{"compound": "Ni(Me-amd)2 adsorbed on Ni/Si-terminated NiSi(111)", "system": "Me-amd: N,N'-dimethylacetamidinate", "method": "RPBE//rev-vdW-DF2", "remark": "the same calculation in rev-vdW-DF2 missed its lab check on binding energies", "free energy of adsorption with harmonic vibrational contributions at 200 °C and 10 Pa [eV]": -0.50, "free energy of adsorption with harmonic vibrational contributions at 300 °C and 10 Pa [eV]": -0.13, "free energy of adsorption with harmonic vibrational contributions at 400 °C and 10 Pa [eV]": 0.24}
{"compound": "InCl3 on the bare p(2×2)-reconstructed Ge(100) surface with buckled dimers", "system": "coverage 0.78 per nm², reacted: split into In (unbound) and 3 × Cl (on Ge), 3 In-Cl bonds opened", "method": "HSE06-D3//r2SCAN+rVV10", "remark": "the same calculation in r2SCAN+rVV10 missed its lab check; counts from the monomer, though the vapour can be largely dimers; other products may be lower", "adsorption energy with surface reaction, referenced to the gas-phase molecule (exothermic negative) [eV]": -3.29}
{"compound": "reaction TiBr4(g) + 7/3 [AlI3]2(g) + 7/2 H2(g) → TiAl(s) + 1/6 AlBr3(g) + 7/2 AlBrI2(g) + 7 HI(g)", "method": "RPBE//rev-vdW-DF2", "remark": "this method missed its lab check, putting depositions too far uphill", "ΔEel for the reaction [eV]": 7.80, "reaction free energy ΔG(T = 200 °C, pi = 1 bar for each gas) [eV]": 4.46, "reaction free energy ΔG(T = 300 °C, pi = 1 bar for each gas) [eV]": 3.84, "reaction free energy ΔG(T = 400 °C, pi = 1 bar for each gas) [eV]": 3.23}
{"compound": "reaction ZrF4(AsH3)(g) + e⁻ → ZrF3(AsH3)⁺(g) + F⁻(g) + e⁻", "method": "ωB97M-V//ωB97X-D3(BJ)", "remark": "not checked against measurements", "thermodynamic energy threshold E_thr at 0 K [eV]": 9.64}
{"compound": "reaction RuO(Cp)* → RuO* + (Cp)* on Ru(0001)", "method": "rev-vdW-DF2", "remark": "this method puts whole depositions too far uphill", "energy change of the surface reaction, each species adsorbed on its own [eV]": -0.20}
{"compound": "gas-phase dissociation Se(SiMe3) → Se + SiMe3", "method": "CCSD(T)//ωB97X-D3(BJ)", "remark": "not checked against measurements", "BDE at 0 K [eV]": 3.39}
{"compound": "non-crystalline In-Zn oxide of metal composition In:Zn = 1:2", "system": "O atom (of a hydroxyl; neighbours In at 2.09 Å (which has 5 O), In at 2.17 Å (6 O); H at 0.980 Å; 0.98 Å from the defect) at interstitial H (charge +1; as a hydroxyl; nearest metals Zn at 2.3 Å, In at 2.6 Å, In at 2.8 Å, In at 2.9 Å and Zn at 3.2 Å)", "method": "DFT (r2SCAN)", "remark": "such values missed their lab check; a learned potential made the glass; the sign means little, as η is near 1", "¹⁷O NMR quadrupolar coupling parameter C_Q [MHz]": 6.27, "EFG tensor asymmetry": 0.79}
{"compound": "BBB* → B2* + B* on Co/Si-terminated CoSi(100)", "method": "harmonic transition-state theory on rev-vdW-DF2", "remark": "this method missed its lab check on barriers; the surface itself rearranges; the saddle has no imaginary mode on a rigid slab", "log10 of the site-normalized backward rate constant in s⁻¹ at unit coverages, 300 °C": 7.8}
{"compound": "monoclinic HfO2", "space_group": "P21/c", "system": "interstitial B, with the pure elements as reservoirs", "method": "r2SCAN with HSE06 band edges", "remark": "a lower state may be missing; not checked against measurements", "midgap formation energy [eV]": 0.66, "energetically most favorable charge state, Fermi level halfway between VBM and CBM [e]": 3}
{"compound": "H2/α-cristobalite SiO2(101), single-silanol density 4.9 nm⁻²", "system": "associative (non-dissociative) adsorption at 0.61 nm⁻²", "method": "RPBE-D3//r2SCAN+rVV10", "remark": "the same calculation in r2SCAN+rVV10 missed its lab check", "adsorption energy (negative if bound) [eV]": -0.08}
{"compound": "ZrSi", "space_group": "Cmcm", "system": "C on Si's site", "method": "RPBE + defect scattering theory", "remark": "not checked against measurements", "Tr(Δρ0)/(3c) (c → 0) [μΩ cm per at.%]": 7.20}
{"compound": "chlorine substituting for oxygen in amorphous In2O3", "system": "at an O position whose bonds to In were 2.05, 2.11, 2.20 and 2.23 Å long before the defect was created", "method": "DD-PBE0", "remark": "a learned potential made the glass; not checked against measurements; one site in one model; the ion has left its site, so it's more like an interstitial near a neutral vacancy", "Ec − ε(1+/1-) [eV]": -0.71}
{"compound": "the gas-phase dissociative electron attachment e⁻ + ReO3F → ReO2F⁻ + O", "method": "r2SCAN-D4//ωB97X-D3(BJ)", "remark": "not checked against measurements", "thermodynamic energy threshold E_thr at 0 K [eV]": 4.28}
{"compound": "formation of CoCl and CH3Cl from CoCl2 and CH3 via gas-phase abstraction", "method": "transition-state theory with Eckart tunneling on PW6B95-D3(BJ)//ωB97X-D3(BJ)", "remark": "not checked against measurements; part of the path wasn't followed, so the barrier may be higher", "decadic logarithm of the reaction rate constant in cm³ per molecule per second at 100 °C in the high-pressure limit": -15.1, "decadic logarithm of the reaction rate constant in cm³ per molecule per second at 200 °C in the high-pressure limit": -14.0, "decadic logarithm of the reaction rate constant in cm³ per molecule per second at 300 °C in the high-pressure limit": -13.6, "decadic logarithm of the reaction rate constant in cm³ per molecule per second at 400 °C in the high-pressure limit": -13.3}
{"compound": "polar orthorhombic (Pca21) ZrO2 with Zn on 9.38% of the cation sites and compensating vacancies on 4.69% of the O sites", "system": "stress-free, one quasi-random Zr29Zn3O61 cell", "method": "hybrid DFT (HSE06)", "remark": "not checked against measurements", "VRH bulk modulus [GPa]": 195, "Hill shear modulus, GH [GPa]": 85}
{"compound": "isolated neutral He–Br atom pair", "system": "lowest state found, referenced to the free atoms", "method": "scalar-relativistic ωB97M-V", "remark": "not checked against measurements", "interaction energy ΔE_int at 0.7 Å [eV]": 62.39, "interaction energy ΔE_int at 0.8 Å [eV]": 38.71, "interaction energy ΔE_int at 0.9 Å [eV]": 25.26, "interaction energy ΔE_int at 1 Å [eV]": 17.29, "interaction energy ΔE_int at 1.1 Å [eV]": 12.06, "interaction energy ΔE_int at 1.2 Å [eV]": 8.500}
{"compound": "aqueous [Fe(C2H3N3)(H2O)5]³⁺", "system": "octahedral, sextet, ligand bound by 1 ring N, protonated at ring N; ligand, in any protonation state: 1,2,3-triazole", "method": "B3LYP-D4/C-PCM with no outer waters", "length of the bond between Fe and the ring N of the ligand [Å]": 2.084, "min. Fe–water bond length [Å]": 2.019, "largest Fe–Ow bond distance [Å]": 2.058}
{"compound": "a-InGaZnO4 at a low density of 5.53 g/cm³", "system": "In atom (neighbours O at 2.07, 2.08, 2.16 and 2.17 Å; nearest metal Zn at 3.09 Å; 1.92 Å from the defect) at an O vacancy (charge +1; the missing O was bonded to 2 In and 1 Ga; nearest metals Ga at 1.9 Å, In at 1.9 Å, In at 2.5 Å, Zn at 3.2 Å and In at 3.5 Å)", "method": "DFT (r2SCAN)", "remark": "a learned potential made the glass; this form is never the stable one in HSE06", "s-projected atomic spin population (PAW sphere) [electrons]": 0.032, "p-orbital spin population in the atom's PAW sphere [electrons]": 0.045, "d contribution to the atomic spin moment inside the PAW sphere [electrons]": 0.013}
{"compound": "diamond cubic Si", "system": "F-vacancy pair (F_i–V_Si), total magnetization (μB): 0 for q = +1, 1 for q = 0", "method": "DFT (r2SCAN)", "remark": "this method missed its lab check", "ε(1+/0) − Ev [eV]": 0.20, "Ec − ε(1+/0) [eV]": 0.57}
{"compound": "intermediate in the aqueous cleavage of the Si-H bond of Si(SiH3)F2-H (a cluster model of silicon) by HF", "system": "3 further explicit waters, etchant at 1 mol/L, associative path; at this point: adduct", "method": "ωB97M-V/SMD//B3LYP-D4", "Wiberg bond order (WBO) of the silicon–hydrogen bond to the leaving group": 0.87, "IAO partial charge of the central Si [e]": 1.35, "leaving H atom charge (IAO) [e]": -0.21}
{"compound": "β-Ga2O3", "space_group": "C2/m", "system": "Pt on Ga's site, on the Ga site with 6 O neighbours at a mean 2.00 Å, net spin 0 μB at charge +1 and 1 μB at charge 0", "method": "DFT (r2SCAN)", "remark": "from an extrapolated curve; such barriers missed their lab check, and real ones can be far lower", "ΔEb for electron capture, q = +1 (classical, from potential energy curves along the configuration coordinate) [eV]": 0.22, "Marcus electron-capture barrier, q = +1 [eV]": 0.22}
{"compound": "TaC", "space_group": "Fm-3m, no. 225", "system": "randomly placed H atoms on C sites, concentration 12% on the carbon sublattice, 5.8 per 100 sites overall, frozen ions, orientationally averaged", "method": "LDA + Kubo-Greenwood on PBEsol geometries", "remark": "not checked against measurements", "ρ0 [μΩ cm]": 67.6, "ρ_res/c (c = defect concentration) [μΩ cm per % of sites]": 12}
{"compound": "a-MoO3 with 4.1 OH/nm² (Mo native oxide model)", "system": "tetrakis(dimethylamido)hafnium adsorbed on a full inhibitor layer of ethanol (bound by EtOH + OH* → C2H5O* + H2O; 3.4 per nm²), less one molecule per cell,, lateral cell area 1.46 nm², under 10 Pa of gas", "method": "transition-state theory on HSE06-D3(BJ)//r2SCAN+rVV10", "remark": "not checked against measurements; a structure isn't fully relaxed; one patch of a glass that a learned potential made; with estimated vibrations", "log10(equilibrium coverage) of the molecularly adsorbed species at 250 °C, as a fraction of sites and with reactions neglected": 0.0}
{"compound": "product complex of the vapor-phase ligand redistribution AlCl3 + AlH(CH3)2 → AlHCl2 + Al(CH3)2Cl", "system": "multiplicity: singlet", "method": "PBE0-D3(BJ)//ωB97X-D3(BJ)", "remark": "not checked against measurements", "relative enthalpy ΔH at 298 K (isolated reactants taken as zero) [kJ mol⁻¹]": -162.3}